Calculated properties

r²SCAN gives ScRh4In3 [#47] a volume of 16.5 Å³ per atom.
HSE06 predicts that hexagonal WO3 [#191] (under biaxial strain of -1% in the (11-20) plane) has a strain normal to the (11-20) plane of 0.335 %.
r²SCAN+rVV10 predicts that FeC6Si2N6 [#164] has a lowest optical phonon at the zone centre (negative if imaginary) of 78.47 cm⁻¹.
r²SCAN gives Pt4Ni [I4/mmm] a volume of 14.5 Å³ per atom.
r²SCAN+D3(BJ) gives C4H9P7 [#11] a formation energy of 0.18 eV per atom.
HSE06 gives SiC2O4 [#15] a computed smallest direct gap of 2.861 eV.
GFN1-xTB (tight binding) predicts that Ga4Al3As7 [#5] (C2-type order, 62% pairs of dissimilar atoms) has a bulk modulus of 61 GPa.
r²SCAN+D3(BJ) predicts that Ga2TeS [P-3m1] (+1.6% uniaxial strain along [1-100], other dimensions held) has a computed band gap of 0.21 eV.
LDA predicts that MgIrRuFeC [#47] (remark: not the ground state; doubtful) has a volume of 12.1 Å³ per atom.
In experiments on unstrained TiFe2Al (phase not stated), the saturation moment per atom is 0.0275 μB (4.2 K). WC gives TiFe2Al [#123] (under biaxial strain of -0.75% in the (100) plane) a magnetic moment of 0.04 μB per atom.
HSE06+D3 predicts that C10H8As3O6Ta [#5] has a volume of 14.0 Å³ per atom.
r²SCAN-L predicts that Ge4SeTe3 [#8] (+3.6% shear deformation between [010] and [001]) has a computed smallest direct gap of 0.511 eV.
PBE0 gives Pd2TeSeO6 [Cm] (+2% uniaxial strain along [010], other dimensions held) a computed band gap of 3.37 eV.
MACE-MPA-0 (machine-learned potential) gives Cs2TaBr6 [#164] a volume of 38.2 Å³ per atom.
revTPSS gives CaZrNi2Sb2 [#160] (remark: doubtful: the gap is so narrow that the bands may be crossed or inverted) a computed smallest direct gap of 0.760 eV.
GGA-PBEsol gives AgSeO2F [#11] (remark: doubtful) a hole mass (harmonic mean over directions) of 4.657 m_e.